Computed values

[r²SCAN] Ru (ruthenium metal) in P6_3/mmc, #194, constant hydrostatic P = −2 GPa, tension ∥ [0001], other σij relaxed, σ and ε referenced to the state under P alone (remark: past the first instability in r2SCAN): distance between the Ru-Ru neighbours that the load stretches most (at 22.5% tensile strain) = 3.018 Å